According to optB88-vdW//rev-vdW-DF2, Al(C2H5)3 adsorbed on Al/Ni-terminated NiAl(110) precovered with 3.0 (EtCp) per nm² (1.64 nm² cell) (remark: the same calculation in rev-vdW-DF2 missed its lab check on clean surfaces; it may split as it lands; the clean surface's cell may differ in width; it binds differently on the clean surface) has a weakening of adsorption relative to the clean surface (positive if weaker) of -0.18 eV.

According to r2SCAN+rVV10//rev-vdW-DF2, H2O(ads) on C6H6-precovered Mo(321) with a C6H6 areal density of 1.2 × 10^14 cm⁻² (1.67 nm² surface supercell) (remark: the same calculation in rev-vdW-DF2 missed its lab check on clean surfaces; the clean surface's cell may differ in width) has a weakening of adsorption relative to the clean surface (positive if weaker) of 0.01 eV.

According to rev-vdW-DF2, CHOH adsorbed on Ir(111) precovered with 1.9 (MeCp) per nm² (1.61 nm² cell) (remark: this method missed its lab check on clean surfaces; the clean surface's cell may differ in width) has a weakening of adsorption relative to the clean surface (positive if weaker) of 0.17 eV.

At the r2SCAN+rVV10//rev-vdW-DF2 level, acac adsorbed on Al-terminated RuAl(100) precovered with 7.4 Al per nm² (1.61 nm² cell, acac: acetylacetonate) (remark: the same calculation in rev-vdW-DF2 missed its lab check on clean surfaces; the clean surface's cell may differ in width) shows a weakening of adsorption relative to the clean surface (positive if weaker) of -0.80 eV.

According to rev-vdW-DF2, SiH2I adsorbed on Co/Si-terminated CoSi(100) precovered with 0.6 iPr-dad per nm² (1.56 nm² cell, iPr-dad: 1,4-diisopropyl-1,4-diazabutadiene) (remark: this method missed its lab check on clean surfaces; the clean surface's cell may differ in width) has a weakening of adsorption relative to the clean surface (positive if weaker) of -0.14 eV.

According to RPBE//rev-vdW-DF2, NH2 on Ru(10-15) in the presence of preadsorbed EtCp (1.8 ligands/nm²) (1.69 nm² surface supercell) (remark: the same calculation in rev-vdW-DF2 missed its lab check on clean surfaces; the clean surface's cell may differ in width) has a weakening of adsorption relative to the clean surface (positive if weaker) of 0.26 eV.

According to r2SCAN+rVV10//rev-vdW-DF2, SiH3N(CH3)2 adsorbed on Si-terminated CoSi2(111) precovered with 0.7 iPr-dad per nm² (1.49 nm² cell, iPr-dad: 1,4-diisopropyl-1,4-diazabutadiene) (remark: the same calculation in rev-vdW-DF2 missed its lab check on clean surfaces; it may split as it lands; the clean surface's cell may differ in width) has a weakening of adsorption relative to the clean surface (positive if weaker) of 0.10 eV.

According to RPBE//rev-vdW-DF2, N2 adsorbed on Rh(111) precovered with 1.9 (EtCp) per nm² (1.57 nm² cell) (remark: the same calculation in rev-vdW-DF2 missed its lab check on clean surfaces; the clean surface's cell may differ in width) has a weakening of adsorption relative to the clean surface (positive if weaker) of 0.17 eV.

According to r2SCAN+rVV10//rev-vdW-DF2, TiCpCl3 adsorbed on Al-terminated Al3Ti(110) precovered with 7.1 CH3 per nm² (1.4 nm² cell) (remark: the same calculation in rev-vdW-DF2 missed its lab check on clean surfaces; an adsorbed state may be short-lived; may include the slab's own magnetism; the layer has a lower arrangement that the search missed; the layer is metastable; it binds differently on the clean surface) has a weakening of adsorption relative to the clean surface (positive if weaker) of 0.62 eV.

At the rev-vdW-DF2 level, MoO2Br2 adsorbate on tetragonal MoSi2(112) (Si termination) precovered with N(CH3)2 at 4.0 nm⁻² (1.24 nm² surface supercell) (remark: this method missed its lab check on clean surfaces; the surface itself rearranges; an adsorbed state may be short-lived) shows a weakening of adsorption relative to the clean surface (positive if weaker) of 0.48 eV.

At the optB88-vdW//rev-vdW-DF2 level, SiH3SiH2 adsorbed on Si-terminated Mo3Si(110) precovered with 14.8 F per nm² (1.35 nm² surface supercell) (remark: the same calculation in rev-vdW-DF2 missed its lab check on clean surfaces; the surface itself rearranges; the layer rearranges into a higher form than its reference, and a lower one may exist; an adsorbate has partly split; the layer has a lower arrangement that the search missed; may include a further rebuilding of the surface) shows a weakening of adsorption relative to the clean surface (positive if weaker) of 1.44 eV.